PBE0-D3(BJ)//ωB97X-D3(BJ) predicts that the reaction RuF6(g) + e⁻ → RuF5⁻(g) + F(g) (remark: not checked against measurements; a ground state's spin is unsure) has a thermochemical threshold energy at 0 K of -2.86 eV.
GGA-PBEsol gives Zr5Sn3N in P63/mcm (r2SCAN structure) a product ρλ of resistivity and mean free path (constant mean free path, along a) of 31.4 ×10⁻¹⁶ Ω m², a product ρλ of resistivity and mean free path (constant mean free path, along c) of 17.8 ×10⁻¹⁶ Ω m² and a product ρλ of resistivity and mean free path (constant mean free path, from the conductivity's mean over directions) of 25.0 ×10⁻¹⁶ Ω m².